At the r2SCAN level, BaBiCu (1 1 0) (space group I41md, no. 109) (10.0 Å slab) shows an E_vac − E_CBM of 3.01 eV.

According to HISS+SOC, a film, in (101) orientation, of AuIn4Rh (thickness ≈ 7 Å, indexed as {111} in the underlying cubic cell) (remark: doubtful) has an electronic DOS in a window of about ±0.2 eV centered on the Fermi energy of 0.387 states/eV per atom.